First-principles data

When CaPb$_{3}$ in Pm$\bar{3}$m is calculated with GGA-PBEsol, the G$_{VRH}$ is 18.88 GPa, the Young's modulus (Voigt–Reuss–Hill average) is 49.51 GPa, the elastic modulus C$_{11}$ is 62.10 GPa, the elastic modulus C$_{12}$ is 34.47 GPa, the elastic modulus C$_{44}$ is 23.28 GPa and the intraband plasma frequency ω$_{p}$ (isotropic average) is 4.618 eV.

We ran GGA-PBE on ordered CuIn$_{0.5}$Ga$_{0.5}$O$_{2}$ in P$\bar{6}$m2 and found that its G$_{VRH}$ is 41.73 GPa, its Young's modulus (Voigt–Reuss–Hill average) is 113.1 GPa, its elastic modulus C$_{11}$ is 170.0 GPa, its elastic modulus C$_{12}$ is 79.36 GPa and its elastic modulus C$_{13}$ is 95.53 GPa.

We ran GFN1-xTB (tight binding) on Al$_{3}$P$_{2}$As in Imm2 and found that its G$_{VRH}$ is 35.41 GPa and its Young's modulus (Voigt–Reuss–Hill average) is 90.81 GPa.

We ran CHGNet 0.3.0 (machine-learned potential) on L12 AuAg$_{3}$ and found that its G$_{VRH}$ is 17.47 GPa, its Young's modulus (Voigt–Reuss–Hill average) is 49.04 GPa, its elastic modulus C$_{11}$ is 100.3 GPa, its elastic modulus C$_{12}$ is 76.76 GPa, its elastic modulus C$_{44}$ is 22.74 GPa and its Poisson's ratio (Hill) is 0.403.

We ran GGA-PBEsol on GaAlNP in P3m1 and found that its G$_{VRH}$ is 49.17 GPa, its Young's modulus (Voigt–Reuss–Hill average) is 128.4 GPa, its elastic modulus C$_{11}$ is 161.1 GPa, its elastic modulus C$_{12}$ is 83.91 GPa, its elastic modulus C$_{13}$ is 64.01 GPa and its elastic modulus C$_{33}$ is 253.4 GPa.

We ran MACE-MPA-0 (machine-learned potential) on SnSrTa$_{2}$O$_{6}$ in P4/mmm (remark: doubtful: the cell is unstable against strain in DFT) and found that its G$_{VRH}$ is 66.91 GPa, its Young's modulus (Voigt–Reuss–Hill average) is 179.7 GPa, its elastic modulus C$_{11}$ is 348.0 GPa, its elastic modulus C$_{12}$ is 107.4 GPa, its elastic modulus C$_{13}$ is 108.8 GPa and its elastic modulus C$_{33}$ is 365.8 GPa.

We ran r²SCAN on ordered In$_{0.5}$Al$_{0.5}$Sb in P$\bar{4}$m2 and found that its G$_{VRH}$ is 27.09 GPa, its Young's modulus (Voigt–Reuss–Hill average) is 68.65 GPa, its energy relative to the P3m1 phase is -9.82 meV/atom, its Poisson's ratio (Hill) is 0.267 and its hardness (Vickers, empirical estimate) is 4.091 GPa.

When La$_{2}$O$_{3}$ in P$\bar{4}$m2 is calculated with PET-OMat-S (machine-learned potential), the G$_{VRH}$ is 45.41 GPa, the Young's modulus (Voigt–Reuss–Hill average) is 116.8 GPa, the elastic modulus C$_{11}$ is 154.3 GPa, the elastic modulus C$_{12}$ is 68.86 GPa, the elastic modulus C$_{13}$ is 51.85 GPa and the elastic modulus C$_{33}$ is 166.9 GPa.

When Nb$_{2}$TiRe in P2/m is calculated with MACE-MPA-0 (machine-learned potential), the G$_{VRH}$ is 62.81 GPa, the Young's modulus (Voigt–Reuss–Hill average) is 171.5 GPa, the Poisson's ratio (Hill) is 0.366, the v$_{L}$ (polycrystal) is 5.344 km/s, the transverse wave speed c$_{T}$ in a polycrystalline solid is 2.460 km/s and the Debye temperature Θ$_{D}$ from the average sound velocity is 322.2 K.

We ran SevenNet-l3i5 (machine-learned potential) on ordered LiTa$_{0.5}$Nb$_{0.5}$O$_{3}$ in Pmm2 and found that its G$_{VRH}$ is 56.84 GPa, its Young's modulus (Voigt–Reuss–Hill average) is 146.7 GPa, its Poisson's ratio (Hill) is 0.291, its v$_{L}$ (polycrystal) is 6.252 km/s, its transverse wave speed c$_{T}$ in a polycrystalline solid is 3.397 km/s and its Debye temperature Θ$_{D}$ from the average sound velocity is 480.7 K.

When HfWO$_{4}$ in P4/mmm is calculated with SevenNet-l3i5 (machine-learned potential), the G$_{VRH}$ is 90.74 GPa, the Young's modulus (Voigt–Reuss–Hill average) is 246.2 GPa, the Poisson's ratio (Hill) is 0.357, the v$_{L}$ (polycrystal) is 6.150 km/s, the transverse wave speed c$_{T}$ in a polycrystalline solid is 2.902 km/s and the Debye temperature Θ$_{D}$ from the average sound velocity is 437.9 K.

When ordered Ta$_{0.5}$Nb$_{0.5}$C in C2/m is calculated with MACE-MPA-0 (machine-learned potential), the G$_{VRH}$ is 197.4 GPa, the Young's modulus (Voigt–Reuss–Hill average) is 499.8 GPa, the Poisson's ratio (Hill) is 0.266, the v$_{L}$ (polycrystal) is 7.526 km/s, the transverse wave speed c$_{T}$ in a polycrystalline solid is 4.251 km/s and the Debye temperature Θ$_{D}$ from the average sound velocity is 627.0 K.